DFT results

Formula & Symmetry & Method & Result \\
\hline
C36 MgNi₂ & P6₃/mmc, No. 194 & DFT-r2SCAN & resistivity times mean free path along worst axis 23.7 ×10⁻¹⁶ Ω m²; spin polarisation of current 11 % \\
trigonal AtBiNiO₆ & P-31c, No. 163 & DFT-HSE06 & sizes of the largest moments within atomic spheres (Ni) 1.71 μB \\